First-principles data

DFT (PBEsol) run on Al cluster with 4 atoms on Cu(100), most stable structure located, not reacted with the substrate (remark: the same calculation in r2SCAN+rVV10 missed its lab check; a larger cell may hold a lower, longer shape) finished: binding energy per atom against isolated adatoms (positive if bound) = 0.21 eV, energy to detach one atom as an isolated adatom = 0.48 eV, energy per atom relative to the bulk metal = -0.25 eV, binding energy per atom against free atoms (positive if bound) = 4.06 eV, energy to split into adsorbed clusters of 2 and 2 atoms = 0.59 eV
r2SCAN+rVV10 run on Ag5/H-Si(111), with one H on every top Si atom, most stable structure located, not reacted with the substrate (remark: this method missed its lab check; the flat form isn't level) finished: binding energy per atom against isolated adatoms (positive if bound) = 1.05 eV, energy per atom relative to the bulk metal = 1.49 eV, binding energy per atom against free atoms (positive if bound) = 1.68 eV, energy to split into adsorbed clusters of 3 and 2 atoms = 1.50 eV